ωB97M-V/SMD//B3LYP-D4 with no outer waters predicts that aqueous [Ce(C2H6O7P2)(OH)(H2O)5]⁺ (dodecahedral, singlet, ligand bound by 2 phosphoryl O, protonated at alcohol O and phosphoryl O ×2; ligand, in any protonation state: 1-hydroxyethane-1,1-diphosphonate) has an IAO-derived charge on the cerium atom of 1.38 e, an intrinsic atomic orbital (IAO) charge of the 1-hydroxyethane-1,1-diphosphonate ligand of -1.10 e, an average IAO charge per water ligand of 0.19 e, a net charge of the coordinated OH group in the intrinsic atomic orbital basis of -0.22 e and an IAO charge on the most positive H of 0.435 e.
ωB97M-V/SMD//B3LYP-D4 with no outer waters gives [Ce(SO$_{3}$)(H$_{2}$O)$_{7}$]⁺(aq) (capped square antiprismatic, doublet, ligand bound by 2 O; ligand, in any protonation state: sulfite) an IAO-derived charge on the cerium atom of 1.38 e, a q$_{IAO}$(SO$_{3}$ ligand) of -1.33 e, an average IAO charge per water ligand of 0.14 e, an IAO charge on the most positive H of 0.427 e and a spin population at the Ce center of 1.01.
ωB97M-V/SMD//B3LYP-D4 with no outer waters predicts that [CeCl2(OH)(H2O)4]⁺ dissolved in water (pentagonal bipyramidal, singlet) has an IAO-derived charge on the cerium atom of 1.21 e, an average intrinsic atomic orbital (IAO) charge per Cl ligand of -0.44 e, a net charge of the coordinated OH group in the intrinsic atomic orbital basis of -0.18 e, an average IAO charge per water ligand of 0.21 e and an IAO charge on the most positive H of 0.438 e.